Simulation summary

We ran rSCAN on D022 NbAl3 [I4/mmm] and found that its electronic DOS in a window of about ±0.4 eV centered on the Fermi energy is 0.158 states/eV per atom.

When an atomically thin sheet of ZrS2Br2 is calculated with r2SCAN+D3(BJ), the electron affinity χ is 4.5 eV.

We ran r2SCAN on tetragonal NbNiSi2 [P4/nmm, No. 129] and found that its magnetization M is 0.1 Bohr magnetons per atom.

When scandium substituting for zirconium in orthorhombic Hf2ZrRhAu2Al3 [Amm2, No. 38] (1 in 4) is calculated with HSE06, the electronic DOS in a window of about ±0.4 eV centered on the Fermi energy is 0.406 states/eV per atom.

We ran r2SCAN on cobalt substituting for gallium in tetragonal Zn3GaO4 [I-42m, No. 121] (1 in 4) and found that its substitution energy is 0.3 eV.

We ran MACE-MPA-0 (machine-learned potential) on Hf5Zn [P4/mmm] and found that its enthalpy of formation is 0.0 eV/atom.

When tetragonal Y6Pd4MgGa [I4/mmm, No. 139] is calculated with optPBE-vdW, the volume is 23 Å³ per atom.

When monoclinic Sc4Ni6SnGe3 [Pm, No. 6] is calculated with PBEsol, the enthalpy of formation is -0.7 eV/atom.

When B2 ruthenium aluminide [Pm-3m, No. 221] is calculated with PBEsol+DMFT, the largest screened d-shell local moment in the paramagnetic phase is 0.113 μ_B and the largest unscreened (instantaneous) d-shell local moment is 1.407 μ_B.

When a neutral W-on-Mo antisite (next to 4 Mo and 4 W) in W5Mo3 [Pmm2] (32-atom cell, W-rich) is calculated with optB88-vdW (remark: doubtful: it includes the strain energy of another functional's geometry), the defect formation energy is 0.0 eV.

When trigonal LaScCu2Ni2 [P-3m1, No. 164] is calculated with PET-OMat-S (machine-learned potential), the enthalpy of formation is -0.3 eV/atom.

We ran HSE03 on Sn substituting for Cr (next to 4 Cr and 4 Ti) in TiCr2Mn [F-43m] (1 in 16) and found that its electronic DOS in a window of about ±0.4 eV centered on the Fermi energy is 0.589 states/eV per atom.

When the (100) face of tetragonal Ag8Ge [I4/mmm, No. 139] (8.6 Å film) is calculated with PBEsol, the electronic DOS in a window of about ±0.2 eV centered on the Fermi energy is 0.276 states/eV per atom.

When monoclinic In3Al2P5 [C2/m, No. 12] is calculated with PET-MAD-S 1.6 (machine-learned potential), the G_VRH is 56.03 GPa, the Hill-averaged Young's modulus is 138.9 GPa, the ν_VRH is 0.240, the longitudinal wave speed c_L in a polycrystal is 5.785 km s⁻¹, the polycrystalline transverse sound velocity is 3.384 km s⁻¹ and the θ_D from the mean sound velocity is 420.3 K.

When tetragonal CaRh2Ge2 [I4/mmm, No. 139] is calculated with r2SCAN+rVV10, the enthalpy of formation is -0.9 eV/atom.

When the (11-20) face of trigonal W2TiSiC4 [P3m1, No. 156] (6.4 Å film) is calculated with r2SCAN (remark: doubtful: the cells may differ in a second way, such as a distortion that only some of them made, so their differences needn't come from the stated change), the surface energy is 1.5 J m-2.